HSE06 on r2SCAN geometries run on In-Ga-Zn oxide (amorphous, 2:1:2 metal atomic ratio), Ga atom (bonded to 5 O; 3.40 Å from the defect) at interstitial H (charge -1; as H on metal; nearest metals Zn at 1.7 Å, Ga at 2.0 Å, Zn at 2.0 Å, Ga at 3.1 Å and Zn at 3.2 Å) (remark: such values missed their lab check; a learned potential made the glass; usually not the lowest form at this charge) finished: quadrupole coupling C_Q of ⁷¹Ga = -19.5 MHz
HSE06 run on Si, In_Si–Zn_Si center, spin-polarized, total moment 1 μB at charge state 0 and 0 μB at charge state -1 finished: transition level above valence band (0/-1) = 0.24 eV, transition level below conduction band (0/-1) = 0.90 eV
HSE06 run on wurtzite AlN in P63mc, Sc on Al's site next to Zr on Al's site, in its lowest form at each charge (remark: not checked against measurements) finished: change in formation energy at a hydrostatic volume change of -1.5% (charge -1, Fermi level at the valence band top) = 347 meV, change in formation energy at a hydrostatic volume change of +1.5% (charge -1, Fermi level at the valence band top) = -339 meV, change in formation energy at -2% biaxial strain in the (001) plane (charge -1, Fermi level at the valence band top) = 1197 meV, change in formation energy at +2% biaxial strain in the (001) plane (charge -1, Fermi level at the valence band top) = -1188 meV, change in formation energy at -1% strain under uniaxial stress along [100] in the most favourable orientation (charge -1, Fermi level at the valence band top) = 211 meV, change in formation energy at +1% strain under uniaxial stress along [100] in the most favourable orientation (charge -1, Fermi level at the valence band top) = -222 meV
LAK on r2SCAN geometries run on amorphous In-Ga-Zn oxide (In:Ga:Zn = 1:4:1), Zn atom (bonded to 4 O; 3.74 Å from the defect) at an O vacancy (charge 0; the missing O was bonded to 1 Ga and 2 Zn; nearest metals Zn at 1.5 Å, Ga at 1.7 Å, Zn at 1.9 Å, Ga at 3.2 Å and In at 3.6 Å) (remark: such values missed their lab check; a learned potential made the glass; includes a lasting rearrangement of the glass; the sign means little, as η is near 1) finished: quadrupole coupling C_Q of ⁶⁷Zn = -27.5 MHz
RPBE//rev-vdW-DF2 run on the reaction Cu(hfac)2(g) + H2(g) → Cu(s) + 2 Hhfac(g), Hhfac: hexafluoroacetylacetone (enol), hfac: hexafluoroacetylacetonate (remark: this method missed its lab check, putting depositions too far uphill) finished: electronic reaction energy = -0.99 eV, reaction free energy with each gas at 1 bar (200 °C) = -1.12 eV, reaction free energy with each gas at 1 bar (300 °C) = -1.18 eV, reaction free energy with each gas at 1 bar (400 °C) = -1.23 eV
rev-vdW-DF2 run on Al(CH3CH(CH2)CH3)I2 adsorbed on Al/Cu-terminated η2-CuAl(001) (axes b < c < a) (remark: this method missed its lab check on binding energies) finished: harmonic free energy of adsorption at 10 Pa (200 °C) = -1.04 eV, harmonic free energy of adsorption at 10 Pa (300 °C) = -0.75 eV, harmonic free energy of adsorption at 10 Pa (400 °C) = -0.47 eV
TASK on r2SCAN geometries run on P-4m2 InAlP₂ with 6.8×10²⁰ Cd atoms/cm³ occupying 6.25% of the Al positions, ordered alloy supercell, periodic charge-neutral doping, pristine r2SCAN lattice constants, SOC not included (remark: not checked against measurements) finished: dopant scattering potential for holes (rms matrix element times cell volume, between states 0.55 Å⁻¹ apart and 0.19 eV from the band edge) = 73 eV Å³
GGA-PBEsol run on hydroxylated (1̄11)-oriented monoclinic HfO₂ surface with 2.3 × 10¹⁴ terminal and 2.3 × 10¹⁴ bridging OH per cm², band of the Hf-O stretch of O bonded to Hf and Ta (mixed with the antisymmetric Hf-O stretch of O bonded to three Hf and Ta; one mode per cell) at the reacting site after the step O-H* + TaCl5 → O-TaCl4* + HCl, cell area 1.3 nm² (remark: such values missed their lab check in r2SCAN+rVV10; the product may have lower forms) finished: harmonic wavenumber = 538 cm-1